Computed values

Compound  Symmetry  Case  Method  Mean atomic volume [Å³ per atom]
trigonal intermetallic Cu₃In₅Al  P3m1  -  DFT-PBEsol  19.5
trigonal GaAl₂PAs₂  P3m1  P = 0.5 GPa  SevenNet-0+D3(BJ) (machine-learned potential)  21.7